Calculated properties

Al2Ti2Ag3Co (space group C222, #21) by MACE-MPA-0 (machine-learned potential) => volume per atom 15.7 Å³/atom
GaBaLiP2 (space group C2/m, #12), (001) face, thickness t = 8.3 Å by LDA => electron affinity χ 2.66 eV
InAu3Sb2 (space group I4/mmm, #139) by MS-B86bl (remark: doubtful: it includes the strain energy of another functional's geometry) => formation enthalpy -0.14 eV/atom
Co4IrNb (space group F-43m, #216), neutral Ir-site vacancy (V_Ir), supercell of 24 atoms by HSE12 (remark: doubtful: the run may have ended in a false, metastable or unconverged electronic or spin state) => electronic DOS in a window of about ±0.4 eV centered on the Fermi energy 0.326 states/eV per atom, electron spin polarization in an energy window around E_F -18.09 %, total spin moment m_s of the cell 29.91 μB, largest single-site spin moment (m_max) 2.160 μB
HoB12 (holmium dodecaboride) (space group Fm-3m, #225) by PBEsol => unit-cell parameter a 7.432 Å, volumetric mass density 4.767 g cm⁻³, mean nearest-neighbor separation 1.786 Å, shortest interatomic distance d_min 1.705 Å [measured: a = 7.492 Å (cubic dodecaboride), density = 4.655 g/cm³ (UB12 type)]
Bi2Te3-type In2Te3 (space group R-3m), Nb substituting for In, 1 in 14 by r2SCAN => electronic DOS in a window of about ±0.4 eV centered on the Fermi energy 0.238 states/eV per atom
Pb2Sn2Ir (space group Pnc2, #30) by LAK (remark: doubtful) => real part of the complex refractive index at 589 nm 2.830, optical extinction coefficient at a wavelength of 589 nm 3.552
Mo2Ti, slab model of the (110) surface, about 11 Å thick, with tantalum in place of the outermost titanium by PBEsol => work function 4.70 eV
Cu6YO8 (space group Fm-3m, #225), neutral O-site vacancy (V_O), supercell size: 60 atoms, reference: pure elements by BEEF-vdW (remark: doubtful: it includes the strain energy of another functional's geometry) => formation energy 1.75 eV
CuPt2 (space group R-3m, #166) by BEEF-vdW => electronic DOS in a window of about ±0.2 eV centered on the Fermi energy 0.904 states/eV per atom, average band velocity magnitude at E_F 5.010 10⁵ m/s
NiCu2AsS4 (space group I-42m, #121), substitutional Co impurity at the Cu site (Co_Cu), on 1 of 8 sublattice sites by r2SCAN => unit-cell parameter a 5.234 Å, unit cell dimension c 10.36 Å, average distance from the impurity site to the 4 nearest atoms 2.124 Å, ΔV/V (per-atom volumes) -0.298 %
Pt2La3Ge4 (space group C2/m, #12), (010) face, thickness t = 4.3 Å by r2SCAN => electronic DOS in a window of about ±0.2 eV centered on the Fermi energy 0.759 states/eV per atom
Mo4WTa (space group Cmmm, #65), (100) face, thickness t = 4.5 Å by r2SCAN => mean nearest-neighbor separation 2.578 Å, distance between the top and bottom atomic planes of the slab 2.340 Å, shortest interatomic distance d_min 2.556 Å
Ni2AgAl3 (space group P4/mmm) by PBEsol+SOC => electronic DOS in a window of about ±0.4 eV centered on the Fermi energy 0.326 states/eV per atom
Sc3RuAl3Sn2 (space group P-62m), W substituting for Sc, 1 in 9 by PBEsol => substitution energy 3.21 eV
alpha-V2O5 (space group Pmmn), P substituting for O (1-fold site), 1 in 20 by HSE06 => total spin moment m_s of the cell 5 μB, largest single-site spin moment (m_max) 1.617 μB
Pd3RhCa2Ge4 (space group P-4m2, #115), neutral Rh-site vacancy (V_Rh), supercell of 40 atoms by HSE12 => electronic DOS in a window of about ±0.4 eV centered on the Fermi energy 0.322 states/eV per atom
VTi3N4 (space group Cmmm, #65) by vdW-DF2 => electronic DOS in a window of about ±0.4 eV centered on the Fermi energy 0.517 states/eV per atom
Hf3BSe3 (space group P21/m) by SevenNet-l3i5 (machine-learned potential) (remark: without LO-TO splitting) => highest-frequency Γ mode without LO–TO splitting 533 cm^-1
AlCoMo3Nb3 (space group R3, #146) by r2SCAN => electronic DOS in a window of about ±0.4 eV centered on the Fermi energy 0.820 states/eV per atom, electron spin polarization in an energy window around E_F 9.91 %, largest single-site spin moment (m_max) 1.694 μB
TlBaAs (space group P3m1, #156), (11-20) face, thickness t = 4.6 Å by LDA (remark: doubtful) => work function 3.39 eV
SnIn6Ca (space group P4/mmm, #123) by TM (remark: doubtful) => electronic DOS in a window of about ±0.4 eV centered on the Fermi energy 0.442 states/eV per atom
TiNiCuAl, (110) film, about 8 Å thick, with Co for the outermost Al by PBEsol => work function 4.56 eV
AlPd3Sc2 (space group P-3m1, #164), (10-10) face, thickness t = 7.8 Å by HSEsol => work function 3.83 eV